| Crystal | Symmetry | Case | Method | Remark | Result |
|---|---|---|---|---|---|
| Zr$_2$Ir$_3$CuSi$_4$ | P-4m2, #115 | +2% biaxial strain in the (001) plane | hybrid DFT (HSE06) | doubtful | strain energy 5.549 meV per atom |
| La$_4$Ge$_2$SSe | Cmmm, #65 | at 1 GPa | DFT (r2SCAN) | - | longest center-to-vertex distance in the La coordination polyhedron 3.094 Å; volumetric strain -1.463 % |